DFT results

Ca2Pd2Ge (Fdd2, No. 43), r²SCAN geometry, c < a < b setting by HSE06 => ballistic conductance per area (across the (111) plane) 0.0627 ×10¹⁵ S/m²
Mo2IrB2 (Pnnm), r2SCAN structure, axes c < a < b by PBEsol => ballistic conductance per area (across the (001) plane) 0.461 ×10¹⁵ S/m², ballistic conductance per area (across the (100) plane) 0.427 ×10¹⁵ S/m², ballistic conductance per area (across the (010) plane) 0.591 ×10¹⁵ S/m², ballistic conductance per area (across the (110) plane) 0.524 ×10¹⁵ S/m², ballistic conductance per area (across the (101) plane) 0.453 ×10¹⁵ S/m², ballistic conductance per area (across the (011) plane) 0.484 ×10¹⁵ S/m²
MoSi2-type Au2Al, r2SCAN-relaxed structure by LAK (remark: the lattice has imaginary phonons at 295 K in one or more functionals) => ballistic conductance per area (across the (001) plane) 0.585 ×10¹⁵ S/m², ballistic conductance per area (across the (100) plane) 0.724 ×10¹⁵ S/m², ballistic conductance per area (across the (110) plane) 0.726 ×10¹⁵ S/m², ballistic conductance per area (across the (101) plane) 0.703 ×10¹⁵ S/m², ballistic conductance per area (across the (111) plane) 0.717 ×10¹⁵ S/m²
TaNiGe (Pnma, No. 62), geometry optimized at the r²SCAN level, axis convention b < a < c by LAK => ballistic conductance per area (across the (111) plane) 0.376 ×10¹⁵ S/m²
Pd2Zn (Pnma), r2SCAN structure, axes b < a < c by HSE06 => ballistic conductance per area (across the (001) plane) 0.420 ×10¹⁵ S/m², ballistic conductance per area (across the (100) plane) 0.443 ×10¹⁵ S/m², ballistic conductance per area (across the (010) plane) 0.289 ×10¹⁵ S/m², ballistic conductance per area (across the (110) plane) 0.390 ×10¹⁵ S/m², ballistic conductance per area (across the (101) plane) 0.455 ×10¹⁵ S/m², ballistic conductance per area (across the (011) plane) 0.341 ×10¹⁵ S/m²
rock salt YP, r2SCAN-relaxed structure by r2SCAN => ballistic conductance per area (across the (001) plane) 0.0709 ×10¹⁵ S/m², ballistic conductance per area (across the (110) plane) 0.0728 ×10¹⁵ S/m², ballistic conductance per area (across the (111) plane) 0.0741 ×10¹⁵ S/m²
oP10-CrB4, r²SCAN geometry, c < a < b setting by LAK => ballistic conductance per area (across the (111) plane) 0.143 ×10¹⁵ S/m²
K (Cmcm, No. 63), r2SCAN-relaxed structure, a < b < c by LAK (remark: in the main functional it relaxed into a higher symmetry) => ballistic conductance per area (across the (111) plane) 0.327 ×10¹⁵ S/m²
Li2Pt (P6/mmm, No. 191), r2SCAN-relaxed structure by HSE06 (remark: the lattice has imaginary phonons at 295 K in one or more functionals) => ballistic conductance per area (across the (0001) plane) 0.862 ×10¹⁵ S/m², ballistic conductance per area (across the (10-10) plane) 0.336 ×10¹⁵ S/m², ballistic conductance per area (across the (11-20) plane) 0.326 ×10¹⁵ S/m², ballistic conductance per area (across the (10-11) plane) 0.723 ×10¹⁵ S/m²
LiCo6Ge6 (P6/mmm), r2SCAN structure by r2SCAN => ballistic conductance per area (across the (0001) plane) 0.814 ×10¹⁵ S/m², ballistic conductance per area (across the (10-10) plane) 0.249 ×10¹⁵ S/m², ballistic conductance per area (across the (11-20) plane) 0.251 ×10¹⁵ S/m², ballistic conductance per area (across the (10-11) plane) 0.475 ×10¹⁵ S/m²
Li5Ni3N3 (P-62m, No. 189) by PBEsol (remark: not checked against measurements) => ballistic conductance per area (across the (0001) plane) 1.29 ×10¹⁵ S/m², ballistic conductance per area (across the (10-10) plane) 0.121 ×10¹⁵ S/m², ballistic conductance per area (across the (11-20) plane) 0.127 ×10¹⁵ S/m², ballistic conductance per area (across the (10-11) plane) 1.10 ×10¹⁵ S/m², ballistic conductance per area (mean over all planes) 0.660 ×10¹⁵ S/m²
cubic perovskite BaNbO3, r2SCAN-relaxed structure by LAK => ballistic conductance per area (across the (001) plane) 0.437 ×10¹⁵ S/m², ballistic conductance per area (across the (110) plane) 0.500 ×10¹⁵ S/m², ballistic conductance per area (across the (111) plane) 0.513 ×10¹⁵ S/m²